Computed values

crystal, space group, system, theory, remark, result
α-cristobalite SiO2(101) with 4.9 single silanols per nm², -, "reaction O-Pd(acac)* + HCOOH → O-Pd(O2CH)* + Hacac (co-reactant's ligand exchange; following O-H* + Pd(acac)2 → O-Pd(acac)* + Hacac; the grafted Pd is bonded to one O and one OH of the surface), 1.63 nm² cell", r2SCAN+rVV10, charges from the smooth valence density, Bader charge of the reacting Pd atom at the transition state 0.99 e; Bader charge of the reacting H atom at the transition state 0.67 e
m-HfO2, -, "Li_i–Zr_Hf pair, charge +1, atom: Zr with 7 O at 2.06 to 2.25 Å, part of the defect", r2SCAN meta-GGA, -, Bader charge of Zr (ground state) 2.67 e
CHCHCHCC on the Ni-terminated (100) surface of δ-Ni2Si (axes b < a < c) bearing 19.1 Si atoms per nm², -, slab area 1.05 × 10⁻¹⁴ cm² per cell, rev-vdW-DF2, the surface itself rearranges; the layer rearranges into a lower form than its reference; an adsorbed state may be short-lived, shortest bond from adsorbate C to surface Si 1.85 Å; longest C-C bond length within the adsorbate 1.57 Å; longest C-H bond length within the adsorbate 1.10 Å
the transition state for diffusion of Cl into the Co/Si-terminated CoSi2(110) surface, -, "1.2 Cl atoms/nm², between its most stable site on the surface and that up to 2.15 Å deep", rev-vdW-DF2, the saddle leads to a state with a displaced host atom, vibrational frequency of Cl in the fixed host (lower of two modes across the path) 231 cm⁻¹; vibrational frequency of Cl in the fixed host (higher of two modes across the path) 327 cm⁻¹
amorphous In-Zn oxide (In:Zn = 2:1), -, "O atom (bonded to 3 In and 1 Zn at 2.06 to 2.40 Å), defect-free, quenched sample 4", r2SCAN meta-GGA, such values missed their lab check; a learned potential made the glass, quadrupole coupling C_Q of ¹⁷O 2.90 MHz; field-gradient asymmetry η 0.52
hexagonal GeO2, -, "H_i–Hf_Ge pair, lowest formation energy configuration for each q", r2SCAN meta-GGA, not checked against measurements, "relaxation volume (charge +1, Fermi level at the valence band top) 13.0 Å³; relaxation volume (charge +1, Fermi level at the conduction band bottom) 19.7 Å³; slope of the formation energy with tensile biaxial strain in the (001) plane (charge +1, Fermi level at the valence band top) -41 meV/%; slope of the formation energy with tensile strain under uniaxial stress along [100] (charge +1, Fermi level at the valence band top, minimum over orientations) -43 meV/%; slope of the formation energy with tensile strain under uniaxial stress along [100] (charge +1, Fermi level at the valence band top, maximum over orientations) 13 meV/%"
atomic I adsorbed on Ni/Si-terminated NiSi(111) precovered with 1.9 acac per nm², -, "1.54 nm² cell, acac: acetylacetonate", rev-vdW-DF2, this method missed its lab check on clean surfaces; the clean surface's cell may differ in width, change in adsorption energy from the clean surface (positive if weaker) 0.01 eV
diffusion of the pair of substitutional Al and a vacancy on Ti sites in bulk C54 TiSi2, -, -, r2SCAN meta-GGA, not checked against measurements, migration barrier 3.87 eV
amorphous In-Ga-Zn oxide (In:Ga:Zn = 1:2:1), -, "Ga atom (neighbours O at 1.87, 1.87, 1.89, 2.01 and 2.16 Å; nearest metal Zn at 2.83 Å; 2.48 Å from the defect) at an O vacancy (charge +2; the missing O was bonded to 2 Ga and 1 Zn; nearest metals Ga at 2.5 Å, Zn at 2.7 Å, Ga at 2.7 Å, Ga at 2.9 Å and Ga at 3.1 Å)", r2SCAN meta-GGA, such values missed their lab check; a learned potential made the glass, quadrupole coupling C_Q of ⁷¹Ga 31.9 MHz; field-gradient asymmetry η 0.69
Si dangling bond (backed by three C) with added SH near the interface of Al2O3 on 4H-SiC(0001), -, "0.9 Å inside 4H-SiC from interface 1, Al2O3/4H-SiC on the (0001) Si face", HSE06 hybrid DFT, "one site in one model; the site was built around H, so may be tight; a lower structure may be missing; the passivant also bonds to other atoms; a nearby site is lower; a lower state of another sort isn't counted; its depth differs with its charge; not checked against measurements", binding energy (positive if bound) relative to a free SH radical (charge 0 before and after) 1.30 eV; binding energy (positive if bound) relative to a free SH radical (Fermi level at mid-gap of 4H-SiC) 1.22 eV; binding energy (positive if bound) relative to a free SH radical (Fermi level at the CBM of 4H-SiC) 0.69 eV
bare iridium (111) substrate, -, "band of the symmetric Ir-C stretch of CH bonded to two C and Ir (one mode per cell) at the reacting site before the step C5H5* + H* → CpH (earlier: CpH dissociates at a bond to H), computational cell 1.0 nm² in area", r2SCAN+rVV10, not checked against measurements, "infrared intensity (per cell, field normal to the surface) 2.4 km/mol"
ZnTe, F-43m, "P on Te's site, charge -1, no free-carrier scattering", r2SCAN + T-matrix and Boltzmann transport, this method missed its lab check on dopants that give free carriers; the defect's scattering is probably a little low, lattice thermal conductivity at 300 K (1e17 defects/cm³) 18.1 W/(m K); lattice thermal conductivity at 300 K (1e18 defects/cm³) 18.0 W/(m K); lattice thermal conductivity at 300 K (1e19 defects/cm³) 17.5 W/(m K); lattice thermal conductivity at 300 K (1e20 defects/cm³) 14.3 W/(m K); lattice thermal conductivity at 300 K (1e21 defects/cm³) 6.89 W/(m K)
gas-phase dissociative ionization e⁻ + Zr(OMe)4(PH3) → Zr(OMe)3(PH3)⁺ + OCH3 + 2 e⁻, -, -, B2GP-PLYP-D3(BJ)//ωB97X-D3(BJ), not checked against measurements, thermochemical threshold energy at 0 K 9.31 eV
"Cl-doped 2H-MoS2 (P63/mmc, 6.25% of S sites substituted, 2.3×10²¹ cm⁻³)", -, "no SOC, bulk layered, periodic neutral dopants at the undoped r2SCAN+rVV10 lattice constants, 3m site", HSE06 on r2SCAN+rVV10 geometries, "not checked against measurements; another form is close in energy, and other methods may prefer it", calculated mean energy of the majority-spin impurity band in the gap (above the valence band edge) 1.05 eV; calculated bottom of the majority-spin impurity band in the gap (above the valence band edge) 0.56 eV; calculated top of the majority-spin impurity band in the gap (above the valence band edge) 1.73 eV; filling of the majority-spin impurity band in the gap 89 %; share on Cl of the majority-spin impurity band in the gap 9 %; share on Cl's neighbors of the majority-spin impurity band in the gap 76 %
reactant complex (RC) of the protolysis B(CH3)3(g) + N2H4(g) → B(CH3)2(NHNH2)(g) + CH4(g), -, S = 0, ωB97M-V//ωB97X-D3(BJ), not checked against measurements, enthalpy at 298 K relative to the separated reactants -72.9 kJ/mol
monoclinic ZrO2, "P21/c, No. 14", "O_i–Nb_Zr pair, charge -2, spin 1/2, about C1 symmetry, nucleus: Nb with 8 O at 2.04 to 2.39 Å, part of the defect and with the most spin", r2SCAN on HSE06 geometries, -, net spin on the atom (in its Voronoi cell) 0.747 electrons